| formula | case | method | remark | Zr 3d5/2 relative binding energy (substrate line set to zero) [eV] | Zr 3d5/2 CLS in the initial-state approximation, relative to the substrate peak [eV] | final-state term of ΔEB(Zr 3d5/2) relative to the substrate peak [eV] |
|---|---|---|---|---|---|---|
| OH-terminated m-ZrO2(-111) (4.5 bridging OH nm⁻²) | surface Zr atom (bonded to 6 O, and to Cl of the adsorbate; 1.2 Å below the adsorbate-free surface's top heavy atom) beside the adsorbed product of the step O-H* + TaCl5 → O-TaCl4* + HCl, surface coverage 0.75 nm⁻² | r2SCAN ΔSCF on r2SCAN+rVV10 geometries | its lab check passed, but had no case like this; the product may have lower forms; less sure for a transition metal in a compound | 0.32 | 0.29 | 0.03 |